DFT results

| Crystal | Symmetry | Theory | Remark | Result |
|---|---|---|---|---|
| ZrAuZn | I4mm, tetragonal | PBEsol | - | direction-averaged ρλ 8.825 10⁻¹⁶ Ω m²; product of resistivity and electron mean free path in the ab plane 7.769 10⁻¹⁶ Ω m²; product of resistivity and electron mean free path along the c direction 12.12 10⁻¹⁶ Ω m²; Poisson's ratio (Voigt–Reuss–Hill average) 0.380 |
| Be2Cd2STe3 | Pmm2 | HSE06 | without LO-TO splitting | top zone-centre optical mode 499 cm^-1 |